Computed values

## Sr2AlRuO6 [Fm-3m]
DFT (r2SCAN) results
B_0: 186 GPa

## PdNi4Co3 [R-3m, #166]
DFT (r2SCAN) results
B_0: 207 GPa

## AlScO3 perovskite
DFT (r2SCAN) results
B_0: 134 GPa
experiment: bulk modulus = 232 GPa (orthorhombic perovskite, 298 K)

## Fe2Ni3Si3 [Cmcm]
DFT (r2SCAN) results
B_0: 194 GPa